Simulation summary

When ordered Ba0.8Ca0.2Te [I4/mmm, tetragonal] is calculated with DFT-r2SCAN, the calculated energy gap is 1.9 eV.

When TaNbV2Al2 [Imm2] is calculated with DFT-HSE06, the DOS within ~0.4 eV of E_F is 0.573 states/eV per atom, the highest Gamma-point phonon wavenumber of the calculated cell is 532.1 cm⁻¹ and the excess enthalpy over a mechanical mixture of Imma TaVAl and Imma NbVAl is 1.122 meV/atom.

When Cu3TaS2Te2 [Cmm2, orthorhombic] (-1.5% uniaxial strain along [010]) is calculated with DFT-PBEsol, the atomic volume is 22 A^3/atom.

We ran DFT-r2SCAN on Cd3Cu3S2Se4 [P-3m1, trigonal] and found that its calculated energy gap is 0.0 eV.